{"formula": "SiO2 (amorphous, 4.1 surface OH per nm²)", "case": "C atom (in a molecule with no bond to the surface; bonded to 2 H, N and C) of intact adsorbed HNEtMe, coverage 0.69 per nm²", "xc": "HSE06 ΔSCF on r2SCAN+rVV10 geometries", "remark": "its lab check passed, but had no case like this; one small patch, and a learned potential made the glass; the surface is metastable, as it has a lower form; at best metastable, as a reacted form is lower", "binding energy E_b of the carbon 1s level with respect to the vacuum level of the surface without adsorbates (calibrated to one measured line) [eV]": 291.48}
{"formula": "hydroxylated monoclinic HfO2(-111), with 2.3 terminal OH and 2.3 bridging OH per nm²", "case": "C atom (in a molecule with no bond to the surface; bonded to 3 H and C; one of 2 alike) of intact adsorbed Ru(EtCp)2, coverage 0.76 per nm²", "xc": "HSE06 ΔSCF on r2SCAN+rVV10 geometries", "remark": "its lab check passed, but had no case like this", "binding energy E_b of the carbon 1s level with respect to the vacuum level of the surface without adsorbates (calibrated to one measured line) [eV]": 289.85}
{"formula": "pristine (0001) facet of β-phase Si3N4", "case": "C atom (in C2H7Si; bonded to 3 H and Si; one of 2 alike) of reacted SiHMe3 (split into C2H7Si (on N and Si) and CH3 (on Si)), coverage 0.67 per nm²", "xc": "r2SCAN ΔSCF on r2SCAN+rVV10 geometries", "remark": "its lab check passed, but had no case like this; the surface is metastable, as it has a lower form; other products may be lower", "binding energy E_b of the carbon 1s level with respect to the vacuum level of the surface without adsorbates (calibrated to one measured line) [eV]": 289.91}
{"formula": "adsorbate-free Ge(100) with buckled Ge-Ge dimers in a p(2×2) arrangement", "case": "C atom (bonded to 3 H and C) of intact adsorbed Pt(MeCp)Me3, coverage 0.78 per nm²", "xc": "PBEsol ΔSCF on r2SCAN+rVV10 geometries", "remark": "its lab check passed, but had no case like this; partly dissociated, with a bond stretched by over 18%; at best metastable, as a reacted form is lower", "binding energy E_b of the carbon 1s level with respect to the vacuum level of the surface without adsorbates (calibrated to one measured line) [eV]": 289.74}